Crystal	Space group	System	Method	Remark	Compression modulus [GPa]
RbZnInBr6	#149	-	PET-OMAD-S (machine-learned potential)	-	16
RbKNaAs	#216	-	MACE-MPA-0 (machine-learned potential)	-	19
HfZrSiP	#160	-	PET-OMat-S (machine-learned potential)	-	123
ScPOTeSe2	#1	-	SevenNet-l3i5 (machine-learned potential)	-	20
PtAl4Sn	#123	-	DFT-PBEsol	-	89
TiRu5Si4	P4/mmm	-	hybrid DFT (HSE06)	-	280
In4BPSb4	#160	-	DFT-PBEsol	-	51
K2SnHfTe4	P2/m	-	SevenNet-l3i5 (machine-learned potential)	-	20
Cu4Ge2SeSTe4	Cm	-	PET-OMAD-S (machine-learned potential)	-	60
CdHg2Zn3S6	#25	-	DFT-PBEsol	-	69
MnGa2SO3	#1	-	DFT-PBEsol	not the ground state	76
YPt5Al2	#139	-	DFT-PBEsol	-	196
In4LaY	F-43m	-	DFT-PBEsol	-	65
CdAs2 (cadmium diarsenide)	#98	at a pressure of 1.5 GPa	PET-OMAD-S (machine-learned potential)	-	48
Ta2NbPd6Al3	#65	-	PET-OMAD-S (machine-learned potential)	-	183
NbPdGe	P63/mmc	-	DFT-PBEsol	-	194
Na2SrAsF	#123	-	DFT (LDA)	-	46
Ag4Zn2Ge	Cmmm	-	DFT-PBEsol	-	96
CuAgZnGeS4	#82	-	PET-OMAD-S (machine-learned potential)	-	75
BaGaSb	#156	-	PET-OMAD-S (machine-learned potential)	-	36
Hf2PtS3Se3	#156	-	r2SCAN+rVV10	-	41
ordered Mo0.5W1.5Ta	#164	-	PET-OMat-S (machine-learned potential)	-	254
LuRhH6	#166	-	DFT-PBEsol	-	89
Cu2Ga2Te3Se	#5	-	DFT-PBEsol	-	59